Calculated properties

PET-OMat-S (machine-learned potential) predicts that ordered Cd₀.₂Zn₀.₈S₀.₄Se₀.₆(100) [Imm2] (3.9 Å thick film) has an E_surf of 0.25 J/m2.
r²SCAN+rVV10+SOC predicts that an Al atom occupying an As lattice site in ScPd₅As [P4/mmm] (1 in every 4 substituted) has an energy of substitution of -0.74 eV.
r2SCAN gives HfZr₂(10-11) [P6/mmm] (10.0 Å thick film) a work function of 3.87 eV.
PBEsol gives MgZn₂Se₂Te(010) [Cm] (4.2 Å thick film) an E_surf of 0.33 J/m2.
HSE06 gives SrCuNiP₂(100) [I-4m2] (6.0 Å thick film) (remark: doubtful) a DOS near EF (about ±0.2 eV) of 0.396 states/eV per atom.
PBEsol gives SrNiSi₂ [P2₁/m] a DOS near EF (about ±0.4 eV) of 0.451 states/eV per atom.
HSE06 gives KNa₂CrO₄(100) [I-42m] (11.5 Å thick film) a computed bandgap energy of 2.05 eV.
r²SCAN+SOC predicts that Pd₂Ag₇(10-10) [P-31m] (17.0 Å thick film) (remark: doubtful: it includes the strain energy of another functional's geometry) has an E_surf of 1.24 J/m2.
r2SCAN gives Ga substituting for Zn in BaNi3Zn2 [P6/mmm] (25% Ga) a DOS near EF (about ±0.4 eV) of 0.484 states/eV per atom.
optB88-vdW gives SrZn2F6 [P-31m] (remark: doubtful) a directional harmonic mean hole mass ⟨1/mh*⟩⁻¹ of 4.740 m₀.
HSE06+D3(BJ) gives a Te atom occupying a Se lattice site (site 6 of 7) in ordered Sn₀.₇₅Ge₀.₂₅S₀.₂₅Se₁.₇₅ [Cm] (1 in every 21 substituted) a computed largest spacing between adjacent energy levels near the Fermi level of 0.787 eV and a computed gap between the highest occupied and lowest unoccupied levels of 0.787 eV.
rVV10 gives trivanadium heptoxide [Pmmn] a cell length a of 5.425 Å, a unit-cell parameter b of 10.54 Å and a lattice constant c of 4.382 Å.
PBEsol predicts that MgNbCo₂(110) [Fm-3m] (10.6 Å thick film) has an E_surf of 2.00 J/m2.
r2SCAN predicts that the (110) surface of Nb2Ru3In [P4/mmm] (4.5 Å film) has a computed bandgap energy of 0.00 eV.
r2SCAN gives MoPd₂(11-20) [R-3m] (11.0 Å thick film) a DOS near EF (about ±0.2 eV) of 0.862 states/eV per atom.
PBEsol gives a Na atom occupying an Ag lattice site in Ba₂AgO₃ [Immm] (1 in every 5 substituted) a DOS near EF (about ±0.4 eV) of 0.108 states/eV per atom.